Computed values

- Er-doped polar orthorhombic ZrO2 (Pca2₁) with Er on 6.25% of cation sites and charge-compensating vacancies on 1.56% of O sites, Zr30Er2O63 SQS (one configuration), (001) film strained biaxially by -2%, collective polarization reversal, o-t-o path: HSE06 on r2SCAN+rVV10 geometries (remark: not checked against measurements) polarisation switching barrier 30.1 meV per formula unit
- Ba,W-codoped polar orthorhombic Hf0.5Zr0.5O2 (Pca2₁) with 3.12% Ba and 3.12% W on the cation sites, zero pressure, single Hf15Zr15BaWO64 SQS realization, lowest switching path found with all atoms free to move independently, 32 f.u.: r2SCAN+rVV10 (remark: not checked against measurements) polarisation switching barrier 31.2 meV per formula unit